Simulation summary

* bare (1-102) surface of α-Al2O3, surface Al atom (bonded to 5 O, and to Br of the adsorbate; 0.1 Å below the adsorbate-free surface's top heavy atom) beside reacted HBr (split into Br (on Al) and H (on O)), surface coverage 0.82 nm⁻²: r²SCAN+rVV10 (remark: other products may be lower) shortest Al–O bond 1.78 Å, longest Al–O bond length 2.17 Å, substrate–adsorbate bond distance d(Al–Br) 2.41 Å